{"formula": "an O vacancy in amorphous In-Ga-Zn oxide (In:Ga:Zn = 2:3:1)", "case": "mean over sites", "xc": "HSE06 hybrid DFT", "remark": "a learned potential made the glass; not checked against measurements; the RPA puts such levels lower in energy; some of its traps are shallow in r2SCAN, and may ionise in a larger cell", "transition level ε(2+/0) measured down from the CBM [eV]": -0.08, "CTL (+2/0) depth from the CBM, including any downhill hop at each charge [eV]": -0.20}
{"formula": "interstitial H in amorphous In-W-Zn oxide (In:W:Zn = 3:1:2)", "case": "155-atom sample no. 6", "xc": "HSE06 hybrid DFT", "remark": "a learned potential made the glass; not checked against measurements; the RPA puts such levels lower in energy", "(+1/-1) CTL below the CBM (minimum-energy site for each charge, hydridic H only at -1) [eV]": -0.15, "(+1/-1) charge transition level below the conduction band minimum, between the most stable site of each charge state [eV]": 0.30}
{"formula": "O_i in a-Ga-Zn-O (Ga:Zn = 1:2)", "case": "at a site where it rests at charge 0 as a peroxide ion, with O bonded to Zn at 1.97 Å, Ga at 2.21 Å, Zn at 2.24 Å, and O bonded to Zn at 1.93 Å, Zn at 2.00 Å", "xc": "HSE06 hybrid DFT", "remark": "a learned potential made the glass; not checked against measurements, and a related check on crystals missed; a single hole may be bound too weakly; one site in one model; includes a lasting rearrangement of the glass; a lower form of another sort isn't counted", "transition level ε(−/2−) measured down from the CBM [eV]": 2.34, "transition level ε(−/2−) measured from the VBM [eV]": 0.42}
{"formula": "O_i in a-In-Zn-O (In:Zn = 2:1)", "case": "at a site where it rests at charge 0 as a peroxide ion, with O bonded to In at 2.21 Å, In at 2.37 Å, and O bonded to In at 2.18 Å, In at 2.18 Å", "xc": "HSE06 (relaxed in HSE06)", "remark": "a learned potential made the glass; not checked against measurements, and a related check on crystals missed; one site in one model; includes a lasting rearrangement of the glass", "transition level ε(0/−) measured down from the CBM [eV]": -0.04, "transition level ε(−/2−) measured down from the CBM [eV]": 1.26, "transition level ε(0/2−) measured from the VBM [eV]": 1.40, "transition level ε(0/−) measured from the VBM [eV]": 2.05, "transition level ε(−/2−) measured from the VBM [eV]": 0.75}